First-principles data

Q: What does r2SCAN+rVV10 give for the (210) surface plane of CdMg3Se4 (space group P-43m, #215)?
A: The surface energy σ is 0.8 J m⁻².

Q: What does r2SCAN+rVV10 give for the (3-1-21) surface of PKU-5 (Al4B6O15)?
A: The surface energy σ is 1.2 J m⁻².

Q: What does r²SCAN give for the (11-22) surface plane of ZnKAs (space group P63/mmc, #194)?
A: The surface energy σ is 0.5 J m⁻².

Task: estimate the r²SCAN result for the (100) surface plane of Ag7Cu33 (space group P1, #1).
Answer: surface energy σ 1.5 J m⁻²

Q: What does r²SCAN give for the (310) surface plane of Cu2Ba2S3 (space group C2/m, #12)?
A: The surface energy σ is 0.3 J m⁻².

Q: What does r²SCAN give for the (11-1) surface plane of BeCd7Cu16Si8S32 (space group Cm, #8)?
A: The surface energy σ is 0.6 J m⁻².

Q: What does r²SCAN give for the (210) surface plane of Ta2TiN (space group P4/nmm, #129)?
A: The surface energy σ is 2.3 J m⁻².

Q: What does r²SCAN give for the (110) surface plane of Pd5Ba2Ge4 (space group Cmce, #64)?
A: The surface energy σ is 0.9 J m⁻².

Task: estimate the r2SCAN+rVV10 result for the (010) surface plane of lithium orthothiophosphate (space group Pmn21, #31).
Answer: surface energy σ 0.4 J m⁻²

Q: What does r2SCAN+rVV10 give for the (211) surface plane of Ni2Fe3N (space group P4132, #213)?
A: The surface energy σ is 2.4 J m⁻².

Q: What does GGA-PBEsol give for the (010) surface plane of InHf3N (space group Cmcm, #63)?
A: The surface energy σ is 1.9 J m⁻².

Task: estimate the r2SCAN+rVV10 result for the (0001) surface plane of InGeSe3 (space group P-31m, #162).
Answer: surface energy σ 0.1 J m⁻²